DFT results

- monoclinic Na3YBr6 in P21/c: r2SCAN+rVV10 rms displacement of Br along the a axis at 298 K 0.169 Å, rms vibrational amplitude of Br in the b direction at 298 K 0.160 Å, square root of the c-axis mean-square displacement (MSD) of Br at 298 K 0.175 Å
- tetragonal AgCuHgSnS4 in I-4: r²SCAN square root of the c-axis mean-square displacement (MSD) of Sn at 298 K 0.106 Å, Sn RMS displacement ⊥ c at 298 K 0.102 Å, square root of the c-axis mean-square displacement (MSD) of S at 298 K 0.119 Å, S RMS displacement ⊥ c at 298 K 0.118 Å
- orthorhombic BaCuScTe2Se in Cmcm: r2SCAN+rVV10 rms displacement of Ba along the a axis at 298 K 0.095 Å, rms vibrational amplitude of Ba in the b direction at 298 K 0.111 Å, square root of the c-axis mean-square displacement (MSD) of Ba at 298 K 0.106 Å, rms displacement of Cu along the a axis at 298 K 0.139 Å, rms vibrational amplitude of Cu in the b direction at 298 K 0.123 Å, square root of the c-axis mean-square displacement (MSD) of Cu at 298 K 0.124 Å
- rhombohedral Mg2Cr3TiS8 in R-3m: r²SCAN square root of the c-axis mean-square displacement (MSD) of Mg at 298 K 0.096 Å, Mg RMS displacement ⊥ c at 298 K 0.098 Å, square root of the c-axis mean-square displacement (MSD) of Cr at 298 K 0.088 Å, Cr RMS displacement ⊥ c at 298 K 0.087 Å, square root of the c-axis mean-square displacement (MSD) of Ti at 298 K 0.083 Å, Ti RMS displacement ⊥ c at 298 K 0.099 Å
- trigonal Na3InCl6 in P-31c: r2SCAN+rVV10 square root of the c-axis mean-square displacement (MSD) of Na at 298 K 0.172 Å, Na RMS displacement ⊥ c at 298 K 0.164 Å, square root of the c-axis mean-square displacement (MSD) of In at 298 K 0.135 Å, In RMS displacement ⊥ c at 298 K 0.138 Å, square root of the c-axis mean-square displacement (MSD) of Cl at 298 K 0.162 Å, Cl RMS displacement ⊥ c at 298 K 0.162 Å
- monoclinic C4H4BrN2NaO3 in C2/c: r2SCAN+rVV10 rms displacement of H along the a axis at 298 K 0.183 Å, rms vibrational amplitude of H in the b direction at 298 K 0.232 Å, square root of the c-axis mean-square displacement (MSD) of H at 298 K 0.190 Å, rms displacement of Br along the a axis at 298 K 0.142 Å, rms vibrational amplitude of Br in the b direction at 298 K 0.151 Å, square root of the c-axis mean-square displacement (MSD) of Br at 298 K 0.139 Å
- orthorhombic K2PdP2 in Cmcm: r2SCAN+rVV10 rms displacement of P along the a axis at 298 K 0.130 Å, rms vibrational amplitude of P in the b direction at 298 K 0.135 Å, square root of the c-axis mean-square displacement (MSD) of P at 298 K 0.124 Å
- hexagonal Cr3AlC2 in P63/mmc: r²SCAN square root of the c-axis mean-square displacement (MSD) of Cr at 298 K 0.061 Å, Cr RMS displacement ⊥ c at 298 K 0.063 Å, square root of the c-axis mean-square displacement (MSD) of Al at 298 K 0.066 Å, Al RMS displacement ⊥ c at 298 K 0.086 Å, square root of the c-axis mean-square displacement (MSD) of C at 298 K 0.069 Å, C RMS displacement ⊥ c at 298 K 0.064 Å
- tetragonal Zn2GeSiN4 in I-4: r²SCAN square root of the c-axis mean-square displacement (MSD) of Zn at 298 K 0.072 Å, Zn RMS displacement ⊥ c at 298 K 0.066 Å, square root of the c-axis mean-square displacement (MSD) of Ge at 298 K 0.053 Å, Ge RMS displacement ⊥ c at 298 K 0.053 Å, square root of the c-axis mean-square displacement (MSD) of Si at 298 K 0.053 Å, Si RMS displacement ⊥ c at 298 K 0.053 Å
- HfS2 in P21/m: r²SCAN rms displacement of Hf along the a axis at 298 K 0.079 Å, rms vibrational amplitude of Hf in the b direction at 298 K 0.076 Å, square root of the c-axis mean-square displacement (MSD) of Hf at 298 K 0.076 Å, rms displacement of S along the a axis at 298 K 0.082 Å, rms vibrational amplitude of S in the b direction at 298 K 0.087 Å, square root of the c-axis mean-square displacement (MSD) of S at 298 K 0.075 Å
- CoAl2Si2 in C2/m: r²SCAN rms displacement of Co along the a axis at 298 K 0.066 Å, rms vibrational amplitude of Co in the b direction at 298 K 0.066 Å, square root of the c-axis mean-square displacement (MSD) of Co at 298 K 0.064 Å, rms displacement of Al along the a axis at 298 K 0.074 Å, rms vibrational amplitude of Al in the b direction at 298 K 0.083 Å, square root of the c-axis mean-square displacement (MSD) of Al at 298 K 0.094 Å
- Ag2GeS3 in Cmc21: r²SCAN rms displacement of Ag along the a axis at 298 K 0.220 Å, rms vibrational amplitude of Ag in the b direction at 298 K 0.201 Å, square root of the c-axis mean-square displacement (MSD) of Ag at 298 K 0.202 Å, rms displacement of Ge along the a axis at 298 K 0.113 Å, rms vibrational amplitude of Ge in the b direction at 298 K 0.110 Å, square root of the c-axis mean-square displacement (MSD) of Ge at 298 K 0.110 Å